Simulation summary

Calculations on rhombohedral GeSnBr2I2 (R3m) with HSEsol yield a calculated min. direct gap of 2.373 eV.